Ca3GeN3 (R-3); optB88-vdW; theoretical smallest valence-to-conduction band gap at the same k-point 1.052 eV
W2Mo2S7Se (P3m1), +1.5% biaxial strain in (0001), no Poisson relaxation; SCAN+rVV10; theoretical smallest valence-to-conduction band gap at the same k-point 1.209 eV